DFT results

We ran PBE0@PBE on the (110) face of Al$_{3}$PN$_{2}$ [Cmc2$_{1}$, no. 36] (d$_{slab}$ = 15.1 Å) and found that its E$_{vac}$ − E$_{VBM}$ is 6.63 eV.
When CdSe (phase not stated) is measured, the ionisation energy is 6.62 eV (single crystal, (110) face, 1x1 surface). We ran LAK on the (110) surface of zinc-blende CdSe [F-43m] (13.2 Å film) and found that its E$_{vac}$ − E$_{VBM}$ is 6.09 eV.
We ran r2SCAN+D3(BJ) on a 2D slab of Sb$_{2}$STe$_{2}$ [R3m, no. 160] (2L) (remark: doubtful) and found that its E$_{vac}$ − E$_{VBM}$ is 4.28 eV.
We ran PBE0@PBE on the (11-20) face of lanthanum yttrium oxide (LaYO$_{3}$) [P3m1, no. 156] (d$_{slab}$ = 5.7 Å) and found that its E$_{vac}$ − E$_{VBM}$ is 5.41 eV.
When a 2D slab of Zn$_{2}$PBr [P3m1, no. 156] (1-layer slab) is calculated with PBE+D3(BJ) (remark: doubtful), the E$_{vac}$ − E$_{VBM}$ is 4.23 eV.
We ran HSE06@PBE on a (11-20) film of CdZnS2 (about 8 Å thick (on the ordered crystal's own axes), with Se for the outermost S) and found that its E$_{vac}$ − E$_{VBM}$ is 6.73 eV.
We ran r²SCAN on the (110) face of ordered CdS$_{0.5}$Se$_{0.5}$ [P4/mmm, no. 123] (d$_{slab}$ = 5.5 Å) and found that its E$_{vac}$ − E$_{VBM}$ is 5.52 eV.
We ran LDA on the (100) face of ordered Si$_{0.5}$Sn$_{0.5}$ [Pmma, no. 51] (8.3 Å film with H-terminated surfaces) and found that its E$_{vac}$ − E$_{VBM}$ is 4.64 eV.
When a sheet of InGaS2 [P3m1] (2 layers) is calculated with HSE06@PBE, the E$_{vac}$ − E$_{VBM}$ is 6.71 eV.
When the (11-20) surface of InAlO3 [R3m] (8.1 Å film) is calculated with HSE06@PBE, the E$_{vac}$ − E$_{VBM}$ is 7.79 eV.
We ran PBE on the (010) face of ordered Si$_{0.5}$Ge$_{0.5}$ [Amm2, no. 38] (13.9 Å film with H-terminated surfaces) and found that its E$_{vac}$ − E$_{VBM}$ is 4.41 eV.
We ran PBEsol on a 2D slab of BiSbSTe$_{2}$ (remark: doubtful) and found that its E$_{vac}$ − E$_{VBM}$ is 5.16 eV.
When a 2D slab of Al$_{2}$Ga$_{2}$Te$_{2}$SeS is calculated with PBEsol (remark: doubtful), the E$_{vac}$ − E$_{VBM}$ is 5.64 eV.
We ran HSE06 on the (11-20) face of SnSi$_{2}$Ge$_{3}$ [P3m1, no. 156] (4.0 Å film with H-terminated surfaces) and found that its E$_{vac}$ − E$_{VBM}$ is 5.35 eV.
We ran PBE on the (001) face of magnesium titanate (MgTiO$_{3}$) [C2/m, no. 12] (d$_{slab}$ = 17.8 Å) and found that its E$_{vac}$ − E$_{VBM}$ is 7.99 eV.
When ZnS (phase not stated) is measured, the ionisation energy is 7.5 eV. We ran HSE06+D4 on the (11-20) face of 15R-zinc sulfide (d$_{slab}$ = 5.7 Å) and found that its E$_{vac}$ − E$_{VBM}$ is 6.80 eV.
We ran revPBE+D3(BJ) on the (110) face of KNaGeF$_{6}$ [F-43m, no. 216] (d$_{slab}$ = 11.7 Å) and found that its E$_{vac}$ − E$_{VBM}$ is 8.21 eV.
When the (11-20) face of ferroelectric lithium niobate [R3c, no. 161] (d$_{slab}$ = 5.1 Å) is calculated with HSE06@PBE, the E$_{vac}$ − E$_{VBM}$ is 7.52 eV.
We ran LDA on the (11-20) face of Si$_{2}$CGe [R3m, no. 160] (d$_{slab}$ = 3.4 Å) and found that its E$_{vac}$ − E$_{VBM}$ is 4.93 eV.
When the (110) surface of InAlN2 [I-42d] (9.9 Å film) is calculated with HSE06, the E$_{vac}$ − E$_{VBM}$ is 6.01 eV.
When the (100) surface of MgBi2O6 [P42/mnm] (7.3 Å film) is calculated with LAK, the E$_{vac}$ − E$_{VBM}$ is 8.24 eV.
When a 2D slab of GeSb$_{2}$SeTe$_{3}$ [R3m, no. 160] (1-layer slab) is calculated with LDA (remark: doubtful), the E$_{vac}$ − E$_{VBM}$ is 5.86 eV.
When the (100) face of NaZnAs [P4/nmm, no. 129] (d$_{slab}$ = 4.1 Å) is calculated with PBEsol, the E$_{vac}$ − E$_{VBM}$ is 3.27 eV.
We ran PBE+D3(BJ) on a 2D slab of CdBiO$_{2}$Cl [P2$_{1}$/m, no. 11] (1-layer slab) and found that its E$_{vac}$ − E$_{VBM}$ is 6.90 eV.